Calculated properties

1. Cu (Fm-3m), V-C pair (V on Cu's site and interstitial C), 108-site supercell: RPBE on rescaled r²SCAN geometries (remark: not checked against measurements) binding energy of the lowest-energy configuration found (positive = attractive) 1.068 eV
2. Mo (Im-3m, #229), Ru_Mo-N_i pair, 108-site supercell, 2.17 Å apart, sharing 4 host neighbours, N beside 5 Mo: PBEsol on rescaled r²SCAN geometries (remark: not checked against measurements; the interaction reaches far, so further shells and periodic images may matter) pair binding energy (positive when binding is favorable) -0.132 eV
3. one Sc adatom on free-standing monolayer h-BN with a four-atom hole (one N and its three neighbours) whose 6 rim atoms each carry one H: rev-vdW-DF2 on r²SCAN+rVV10 geometries (remark: the same calculation in r2SCAN+rVV10 missed its lab check; a lower state that displaces an atom of the sheet isn't counted) binding strength at the deepest site, measured from the isolated atom (positive if bound) 0.59 eV, energy of the lowest-energy site referenced to the adatom on the pristine sheet -0.06 eV
4. Ru (P63/mmc, #194), interstitial oxygen atom paired with a substitutional sulfur atom on the ruthenium site, 96-site supercell, 4.13 Å apart, sharing 1 host neighbour, O beside 4 Ru: PBEsol on rescaled r²SCAN geometries (remark: not checked against measurements; the interaction reaches far, so further shells and periodic images may matter) pair binding energy (positive when binding is favorable) 0.777 eV
5. one Si atom on free-standing graphene with a six-atom hole (one ring): rev-vdW-DF2 on r²SCAN+rVV10 geometries (remark: barely checked against measurements) energy released on binding the free atom at its most stable site 7.33 eV, deepest-site energy referenced to an adatom on the defect-free sheet -6.64 eV
6. NiSi (Pnma, #62), N-O pair (both atoms off-center substitutionals on Ni sites), MnP type structure, 96-site supercell, 2.67 Å apart, on lattice sites 3.85 Å apart, sharing 1 host neighbour, N beside 3 Si and 1 Ni, O beside 3 Si: DFT-r2SCAN (remark: not checked against measurements; may include binding to the vacancies beside the guests; the interaction reaches far, so further shells and periodic images may matter) pair binding energy (positive when binding is favorable) 0.692 eV
7. Cs adatom on free-standing single-layer 1T-PtSe2 with a V_Pt monovacancy: r²SCAN+rVV10 (remark: this method missed its lab check; a much deeper state that heals the lattice may be missing) binding strength at the deepest site, measured from the isolated atom (positive if bound) 3.24 eV, energy change on moving one Cs atom from the bulk to its most stable site -2.46 eV, energy of the lowest-energy site referenced to the adatom on the pristine sheet -1.02 eV
8. Co (Fm-3m), Ti-O pair (Ti on Co's site and interstitial O), 108-site supercell, 3.96 Å apart, sharing 1 host neighbour, O beside 6 Co, antiparallel moments: RPBE on rescaled r²SCAN geometries (remark: not checked against measurements) pair binding energy (positive when binding is favorable) -0.015 eV
9. Rh (Fm-3m, #225), complex of off-centre F_Rh with one O interstitial, 108-site supercell, 2.22 Å apart, sharing no host neighbours, F beside 3 Rh, O beside 3 Rh: PBEsol on rescaled r²SCAN geometries (remark: not checked against measurements; may include binding to the vacancy beside F; the interaction reaches far, so further shells and periodic images may matter) pair binding energy (positive when binding is favorable) 1.349 eV
10. one F atom on free-standing graphene with a single C vacancy whose 3 rim atoms are replaced by N: rev-vdW-DF2 on r²SCAN+rVV10 geometries (remark: barely checked against measurements) energy released on binding the free atom at its most stable site 2.83 eV, deepest-site energy with respect to half a F2 molecule -1.66 eV, deepest-site energy referenced to an adatom on the defect-free sheet -0.94 eV
11. one Sc atom on free-standing monolayer 1H-MoTe2 with two Te vacancies, one in each face and as close as they can be: rev-vdW-DF2 on r²SCAN+rVV10 geometries (remark: the same calculation in r2SCAN+rVV10 missed its lab check; at its deepest site the atom has taken the place of one Mo, which it pushed off) binding strength at the deepest site, measured from the isolated atom (positive if bound) 4.52 eV, energy of the lowest-energy site referenced to the adatom on the pristine sheet -2.81 eV
12. Al (Fm-3m, #225), defect pair of titanium and off-center fluorine, each replacing one aluminum atom,, 108-site supercell, 3.61 Å apart, on lattice sites 4.88 Å apart, sharing 2 host neighbours, F beside 3 Al: PBEsol on rescaled r²SCAN geometries (remark: the same calculation in r2SCAN missed its lab check on indium's pairs in Cu and Ag; may include binding to the vacancy beside F; the interaction reaches far, so further shells and periodic images may matter; may not be converged with the k-mesh) pair binding energy (positive when binding is favorable) 0.063 eV
13. one Pb atom on free-standing monolayer 1H-MoTe2 with two Te vacancies, one in each face and as close as they can be: rev-vdW-DF2 on r²SCAN+rVV10 geometries (remark: the same calculation in r2SCAN+rVV10 missed its lab check) binding strength at the deepest site, measured from the isolated atom (positive if bound) 3.10 eV, ETS (through-sheet penetration, free atom = 0) -1.87 eV, energy of the lowest-energy site referenced to the adatom on the pristine sheet -1.96 eV, energy relative to an adatom on the pristine sheet at the transition state for passing through -0.72 eV
14. CuAl2 (I4/mcm, #140), Ru_Cu-C_i pair, θ phase structure, 96-site supercell, 5.74 Å apart, sharing no host neighbours, C beside 4 Al: DFT-r2SCAN (remark: not checked against measurements; may not be converged with the k-mesh) pair binding energy (positive when binding is favorable) -0.022 eV
15. single Zn atom on freestanding monolayer 1H-WSe2 with an O_Se substitutional defect in the upper face: r²SCAN+rVV10 (remark: this method missed its lab check) binding strength at the deepest site, measured from the isolated atom (positive if bound) 0.39 eV, ETS (through-sheet penetration, free atom = 0) 3.70 eV, energy change on moving one Zn atom from the bulk to its most stable site 1.30 eV, energy at the through-sheet saddle point with respect to bulk zinc 5.39 eV, energy of the lowest-energy site referenced to the adatom on the pristine sheet -0.20 eV, energy relative to an adatom on the pristine sheet at the transition state for passing through 3.88 eV
16. Cs adatom on freestanding h-BN monolayer with one missing hexagonal ring (six atoms): HSE06+rVV10 on r²SCAN+rVV10 geometries (remark: the same calculation in r2SCAN+rVV10 missed its lab check) binding strength at the deepest site, measured from the isolated atom (positive if bound) 3.19 eV, ETS (through-sheet penetration, free atom = 0) -2.97 eV, energy of the lowest-energy site referenced to the adatom on the pristine sheet -2.91 eV, energy relative to an adatom on the pristine sheet at the transition state for passing through -2.69 eV
17. one C atom on free-standing graphene with a V6 pore formed by removing one hexagonal ring: HSE06-D3(BJ) on r²SCAN+rVV10 geometries (remark: barely checked against measurements) energy released on binding the free atom at its most stable site 8.10 eV, deepest-site energy referenced to an adatom on the defect-free sheet -7.13 eV
18. single Re atom on freestanding 1T-HfSe2 monolayer with two Se vacancies at nearest sites on opposite faces: RPBE on r²SCAN+rVV10 geometries (remark: the same calculation in r2SCAN+rVV10 missed its lab check; may not be converged; the empty opening is metastable) binding strength at the deepest site, measured from the isolated atom (positive if bound) 4.82 eV, ETS (through-sheet penetration, free atom = 0) -3.78 eV, energy of the lowest-energy site referenced to the adatom on the pristine sheet -1.56 eV, energy relative to an adatom on the pristine sheet at the transition state for passing through -0.53 eV
19. Mg adatom on a free-standing 1H-WSe2 monolayer with a nearest-neighbour Se divacancy in the top layer: rev-vdW-DF2 on r²SCAN+rVV10 geometries (remark: the same calculation in r2SCAN+rVV10 missed its lab check) binding strength at the deepest site, measured from the isolated atom (positive if bound) 1.06 eV, ETS (through-sheet penetration, free atom = 0) 2.37 eV, energy of the lowest-energy site referenced to the adatom on the pristine sheet -0.81 eV, energy relative to an adatom on the pristine sheet at the transition state for passing through 2.63 eV
20. single Sc atom on suspended graphene with a hexavacancy (one C6 ring missing) whose 6 rim atoms are each saturated with one F: rev-vdW-DF2 on r²SCAN+rVV10 geometries (remark: the same calculation in r2SCAN+rVV10 missed its lab check; a lower state that displaces an atom of the sheet isn't counted) binding strength at the deepest site, measured from the isolated atom (positive if bound) 2.23 eV, energy of the lowest-energy site referenced to the adatom on the pristine sheet -0.68 eV
21. lone gallium adatom on suspended monolayer 1H-MoSe2 with a molybdenum monovacancy: RPBE on r²SCAN+rVV10 geometries (remark: the same calculation in r2SCAN+rVV10 missed its lab check) binding strength at the deepest site, measured from the isolated atom (positive if bound) 3.93 eV, energy of the lowest-energy site referenced to the adatom on the pristine sheet -3.35 eV